Calculated properties

spinel Cd2GeO4(110) surface | r2SCAN | surface energy σ: 0.81 J/m2
TiSn9O20(010) surface [C2/m] | r2SCAN | surface energy σ: 1.26 J/m2
FeGe(31-1) surface [C2/m] | r2SCAN | surface energy σ: 1.38 J/m2
NH4CaCl3(001) surface [Pmc21] | r2SCAN | surface energy σ: 0.29 J/m2
ScWTc2(111) surface [Fm-3m] | r2SCAN | surface energy σ: 2.75 J/m2
BaCoF4 [Cmc21], (010) surface | r2SCAN | surface energy σ: 0.34 J/m2
Li3TmNi8(0001) surface [R3m], without spin polarization | r2SCAN | surface energy σ: 1.64 J/m2
Li4MgGe [P-3m1], (01-14) surface | r2SCAN | surface energy σ: 0.58 J/m2
NiGaSn(101) surface [Pnma], without spin polarization | r2SCAN | surface energy σ: 0.78 J/m2
Sr2Mg(CO3)3(10-10) surface [P31c] | r2SCAN | surface energy σ: 0.74 J/m2
Fe6Ga [C2/m], (201) surface | r2SCAN | surface energy σ: 2.37 J/m2
ZrMnSi(210) surface [Pnma] | r2SCAN | surface energy σ: 1.89 J/m2